DFT results

* CuNaRbP [P2_1/m]: PBEsol Debye characteristic temperature from elastic data 206.2 K
* Mo3Co5 [Cmmm]: PET-OMat-S (machine-learned potential) Debye characteristic temperature from elastic data 475.1 K
* Mg2YAu [Cmcm]: PBEsol Debye characteristic temperature from elastic data 231.4 K
* Sc5SiS5 [C2/m]: PBEsol Debye characteristic temperature from elastic data 516.9 K
* CuNiPdLa2 [P2_1/m]: r2SCAN Debye characteristic temperature from elastic data 167.1 K
* AlMoN2 [P3m1]: PBEsol Debye characteristic temperature from elastic data 557.8 K
* RhIrMnHf [F-43m]: PBEsol Debye characteristic temperature from elastic data 294.2 K
* Pd2ZrHfGe2 [Pmn2_1]: r2SCAN Debye characteristic temperature from elastic data 366.6 K
* PdIrGe2 [Pmn2_1]: PBEsol Debye characteristic temperature from elastic data 346.1 K
* CuLaSrSe3 [P2_1/m]: PBEsol Debye characteristic temperature from elastic data 237.2 K
* Rh5RuMoTa [Amm2]: MACE-MPA-0 (machine-learned potential) Debye characteristic temperature from elastic data 449.7 K
* Al2GaP3 [Cc]: PET-OMAD-S (machine-learned potential) Debye characteristic temperature from elastic data 465.2 K
* Zn2SrRb2Se4 [C2/m]: MACE-MPA-0 (machine-learned potential) Debye characteristic temperature from elastic data 175.5 K
* CdBeSSe [P3m1]: PBEsol Debye characteristic temperature from elastic data 283.4 K
* Zr2Cu4TeS5 [Cm]: PET-OMAD-S (machine-learned potential) Debye characteristic temperature from elastic data 263.0 K
* Zn2Mg3 [Immm]: PBEsol Debye characteristic temperature from elastic data 343.7 K
* Al4OsFe [Pmc2_1]: PET-OMat-S (machine-learned potential) Debye characteristic temperature from elastic data 447.4 K
* Ti3HfGe2 [Fmm2]: r2SCAN Debye characteristic temperature from elastic data 380.8 K
* RbK2TiCl6 [R-3]: PET-OMat-S (machine-learned potential) Debye characteristic temperature from elastic data 175.1 K
* RuFeP2 [C2]: PET-OMat-S (machine-learned potential) Debye characteristic temperature from elastic data 356.0 K
* TiAgCuMgS4 [I-4]: r2SCAN Debye characteristic temperature from elastic data 265.2 K
* Pt2ScGe [Cmcm]: PET-OMAD-S (machine-learned potential) Debye characteristic temperature from elastic data 300.0 K
* Co2Mn3Te6 [R-3]: PET-OMat-S (machine-learned potential) Debye characteristic temperature from elastic data 235.0 K
* Sc3AsSe2 [C2/m]: r2SCAN Debye characteristic temperature from elastic data 394.5 K